formula  symmetry  theory  total magnetic moment per atom [Bohr magnetons per atom]
RbLiZn3O4  Cm  r²SCANh  0.00